Computed values

formula, space group, case, functional, result
AuNi2Y2, "P4/mbm, #127", 197Au Mössbauer spectrum, r2SCAN meta-GGA, QS(Au) 2.71 mm/s; principal component of the electric field gradient at the gold site 25.5 ×10²¹ V/m²; Au quadrupolar asymmetry parameter ηQ 0.00
Cs4Au2BiAs, Amm2, 197Au Mössbauer spectrum, r2SCAN+rVV10, QS(Au) -5.20 mm/s; principal component of the electric field gradient at the gold site -49.0 ×10²¹ V/m²; Au quadrupolar asymmetry parameter ηQ 0.10
F8IrPb2, "C2/m, #12", 193Ir Mössbauer spectrum, r2SCAN meta-GGA, QS(Ir) -6.27 mm/s; principal component of the electric field gradient at the iridium site -38.3 ×10²¹ V/m²; Ir quadrupolar asymmetry parameter ηQ 0.62
Ti2VAu, Ama2, 197Au Mössbauer spectrum, r2SCAN meta-GGA, QS(Au) 0.39 mm/s; principal component of the electric field gradient at the gold site 3.41 ×10²¹ V/m²; Au quadrupolar asymmetry parameter ηQ 0.69
Pd8Au2B, Imm2, 197Au Mössbauer spectrum, r2SCAN meta-GGA, QS(Au) 0.16 mm/s; principal component of the electric field gradient at the gold site 1.50 ×10²¹ V/m²; Au quadrupolar asymmetry parameter ηQ 0.34
AuBa2PPd6, "C2/m, #12", 197Au Mössbauer spectrum, r2SCAN meta-GGA, QS(Au) -5.13 mm/s; principal component of the electric field gradient at the gold site -48.0 ×10²¹ V/m²; Au quadrupolar asymmetry parameter ηQ 0.22
Au2IRb5, "I4/mcm, #140", 197Au Mössbauer spectrum, r2SCAN meta-GGA, QS(Au) -1.45 mm/s; principal component of the electric field gradient at the gold site -13.5 ×10²¹ V/m²; Au quadrupolar asymmetry parameter ηQ 0.21
AuO6Pd2Zn, "Cmmm, #65", 197Au Mössbauer spectrum, r2SCAN meta-GGA, QS(Au) 3.61 mm/s; principal component of the electric field gradient at the gold site 33.7 ×10²¹ V/m²; Au quadrupolar asymmetry parameter ηQ 0.26
Au2BiHo5, "I4/mcm, #140", 197Au Mössbauer spectrum, r2SCAN meta-GGA, QS(Au) -2.07 mm/s; principal component of the electric field gradient at the gold site -18.3 ×10²¹ V/m²; Au quadrupolar asymmetry parameter ηQ 0.62
Au3Cu3Ga, "P63/m, #176", 197Au Mössbauer spectrum, r2SCAN meta-GGA, QS(Au) 0.46 mm/s; principal component of the electric field gradient at the gold site 3.92 ×10²¹ V/m²; Au quadrupolar asymmetry parameter ηQ 0.85
Sc5Mg2Ir2In, P4/mbm, 193Ir Mössbauer spectrum, r2SCAN meta-GGA, QS(Ir) 3.38 mm/s; principal component of the electric field gradient at the iridium site 20.5 ×10²¹ V/m²; Ir quadrupolar asymmetry parameter ηQ 0.67
IrNi2Te6, "P-31m, #162", 193Ir Mössbauer spectrum, r2SCAN+rVV10, QS(Ir) 1.35 mm/s; principal component of the electric field gradient at the iridium site 8.75 ×10²¹ V/m²; Ir quadrupolar asymmetry parameter ηQ 0.00
AuK3O3, "P21/c, #14", 197Au Mössbauer spectrum, r2SCAN meta-GGA, QS(Au) 2.39 mm/s; principal component of the electric field gradient at the gold site 22.1 ×10²¹ V/m²; Au quadrupolar asymmetry parameter ηQ 0.36
Au2In2Pd, "R-3m, #166", 197Au Mössbauer spectrum, r2SCAN meta-GGA, QS(Au) 0.28 mm/s; principal component of the electric field gradient at the gold site 2.60 ×10²¹ V/m²; Au quadrupolar asymmetry parameter ηQ 0.00
Ir4YZn8, "I4/mmm, #139", 193Ir Mössbauer spectrum, r2SCAN meta-GGA, QS(Ir) -4.39 mm/s; principal component of the electric field gradient at the iridium site -28.5 ×10²¹ V/m²; Ir quadrupolar asymmetry parameter ηQ 0.06
H7IrRb2, "C2/c, #15", 193Ir Mössbauer spectrum, r2SCAN meta-GGA, QS(Ir) -2.63 mm/s; principal component of the electric field gradient at the iridium site -16.8 ×10²¹ V/m²; Ir quadrupolar asymmetry parameter ηQ 0.30
Ca2Au3Bi, P6/mmm, 197Au Mössbauer spectrum, r2SCAN meta-GGA, QS(Au) 3.36 mm/s; principal component of the electric field gradient at the gold site 31.3 ×10²¹ V/m²; Au quadrupolar asymmetry parameter ηQ 0.28
Ir2LaTa2, "I4/mmm, #139", 193Ir Mössbauer spectrum, r2SCAN meta-GGA, QS(Ir) -3.06 mm/s; principal component of the electric field gradient at the iridium site -19.8 ×10²¹ V/m²; Ir quadrupolar asymmetry parameter ηQ 0.00
F6IrRu, "P312, #149", 193Ir Mössbauer spectrum, r2SCAN meta-GGA, QS(Ir) -0.17 mm/s; principal component of the electric field gradient at the iridium site -1.09 ×10²¹ V/m²; Ir quadrupolar asymmetry parameter ηQ 0.00
B2Ir3Mg, "P6/mmm, #191", 193Ir Mössbauer spectrum, r2SCAN meta-GGA, QS(Ir) 1.98 mm/s; principal component of the electric field gradient at the iridium site 12.6 ×10²¹ V/m²; Ir quadrupolar asymmetry parameter ηQ 0.39
AsCaIr, "Cmcm, #63", 193Ir Mössbauer spectrum, r2SCAN meta-GGA, QS(Ir) 1.96 mm/s; principal component of the electric field gradient at the iridium site 11.8 ×10²¹ V/m²; Ir quadrupolar asymmetry parameter ηQ 0.67
AgAuIn, I4mm, 197Au Mössbauer spectrum, r2SCAN meta-GGA, QS(Au) -1.56 mm/s; principal component of the electric field gradient at the gold site -14.7 ×10²¹ V/m²; Au quadrupolar asymmetry parameter ηQ 0.00
AuGa4La5, "P4/mmm, #123", 197Au Mössbauer spectrum, r2SCAN meta-GGA, QS(Au) -0.62 mm/s; principal component of the electric field gradient at the gold site -5.85 ×10²¹ V/m²; Au quadrupolar asymmetry parameter ηQ 0.00
AgAs2AuRb4, "C2/m, #12", 197Au Mössbauer spectrum, r2SCAN+rVV10, QS(Au) -5.46 mm/s; principal component of the electric field gradient at the gold site -51.4 ×10²¹ V/m²; Au quadrupolar asymmetry parameter ηQ 0.10
Cl6CuIrRb, "C2, #5", 193Ir Mössbauer spectrum, r2SCAN+rVV10, QS(Ir) 0.66 mm/s; principal component of the electric field gradient at the iridium site 3.90 ×10²¹ V/m²; Ir quadrupolar asymmetry parameter ηQ 0.77
Ga4IrPdSc2, "Amm2, #38", 193Ir Mössbauer spectrum, r2SCAN meta-GGA, QS(Ir) 1.84 mm/s; principal component of the electric field gradient at the iridium site 11.9 ×10²¹ V/m²; Ir quadrupolar asymmetry parameter ηQ 0.13
Rb2AuHCl6, I4/mmm, 197Au Mössbauer spectrum, r2SCAN+rVV10, QS(Au) -0.38 mm/s; principal component of the electric field gradient at the gold site -3.62 ×10²¹ V/m²; Au quadrupolar asymmetry parameter ηQ 0.00
Zr8Ni3Au, C222, 197Au Mössbauer spectrum, r2SCAN meta-GGA, QS(Au) 0.67 mm/s; principal component of the electric field gradient at the gold site 6.21 ×10²¹ V/m²; Au quadrupolar asymmetry parameter ηQ 0.29
Ge2IrLaRh, "I-4m2, #119", 193Ir Mössbauer spectrum, r2SCAN meta-GGA, QS(Ir) -1.06 mm/s; principal component of the electric field gradient at the iridium site -6.88 ×10²¹ V/m²; Ir quadrupolar asymmetry parameter ηQ 0.00
Mg6Ir, Cmcm, 193Ir Mössbauer spectrum, r2SCAN meta-GGA, QS(Ir) 0.99 mm/s; principal component of the electric field gradient at the iridium site 6.01 ×10²¹ V/m²; Ir quadrupolar asymmetry parameter ηQ 0.63
AuHf4N2P, "P-6m2, #187", 197Au Mössbauer spectrum, r2SCAN meta-GGA, QS(Au) -6.08 mm/s; principal component of the electric field gradient at the gold site -57.3 ×10²¹ V/m²; Au quadrupolar asymmetry parameter ηQ 0.00
AsAuO3, "C2/m, #12", 197Au Mössbauer spectrum, r2SCAN meta-GGA, QS(Au) -1.73 mm/s; principal component of the electric field gradient at the gold site -16.3 ×10²¹ V/m²; Au quadrupolar asymmetry parameter ηQ 0.00